Q: What does DD-r2SCANH with spin-orbit coupling give for monoclinic PbHfO₄ (P2/c)?
A: The theoretical energy gap is 3.67 eV.

Q: What does r2SCAN+rVV10 give for the BaF₂(111) (Fm3̄m)/LaAlO₃(011̄2) (R3̄c) interface, lattice match 3?
A: The shortest nearest-neighbour distance across the interface is 2.08 Å.

Task: estimate the r2SCAN+rVV10 with HSE06 band edges result for KCl(100) (Fm3̄m)/CsS(101) (Immm), lattice match 2.
Answer: valence band offset of KCl with respect to CsS -2.60 eV and conduction band offset of KCl with respect to CsS 1.29 eV

Q: What does DFT-r2SCAN give for amorphous Ta0.5Tb0.5O1.71N0.19 on 4H-SiC (remark: a learned potential made the glass)?
A: The insulator density is 7.84 g/cm^3 and the optical permittivity of the dielectric is 4.12.

Task: estimate the r2SCAN+rVV10 result for the Hf(101̄1) (P6₃/mmc)/Pd₃S(110) (Cmcm) interface, lattice match 3.
Answer: interface separation energy 4.89 J/m2, shortest nearest-neighbour distance across the interface 2.50 Å and Φ(Hf) − Φ(Pd₃S) -1.14 eV

Task: estimate the DFT-PBEsol result for a (0001)-oriented surface of trigonal MgHf₂Ti₂Hg₄B₄ (P3̄m1).
Answer: vacuum work function 4.74 eV

Q: What does r2SCAN+rVV10 give for the InSe(0001) (P6₃/mmc)/TlInSe₂(100) (I4/mcm) interface?
A: The interface separation energy is 0.216 J/m2, the shortest nearest-neighbour distance across the interface is 3.54 Å and the interface dipole potential is -0.0580 eV.

Task: estimate the r2SCAN+rVV10 result for Fm-3m SrCl2(111) on P-3m1 TiS2(0001).
Answer: interface separation energy 0.203 J/m2, shortest nearest-neighbour distance across the interface 3.18 Å and interface dipole potential 0.131 eV

Q: What does r2SCAN+rVV10 with HSE06 band edges give for NaBr(100) (Fm3̄m)/AlP(110) (F4̄3m)?
A: The valence band offset of NaBr with respect to AlP is -2.27 eV and the conduction band offset of NaBr with respect to AlP is 0.807 eV.

Q: What does r2SCAN+rVV10 give for the Ga(100) (Cmce)/Li₂O(111) (Fm3̄m) interface (remark: this method failed a lab check: work of separation)?
A: The interface separation energy is 0.611 J/m2.

Task: estimate the derived from HSE06 and from an estimate of the branch point (r2SCAN+rVV10) result for cubic Hg₄Al₆Te₁₃ (I4̄3m).
Answer: shifted CNL position E_CNL − EC 0.30 eV

Q: What does r2SCAN+rVV10 with HSE06 band edges give for F-43m AlAs(100) on Fm-3m CaS(100)?
A: The valence band offset of AlAs with respect to CaS is 1.68 eV and the conduction band offset of AlAs with respect to CaS is 0.263 eV.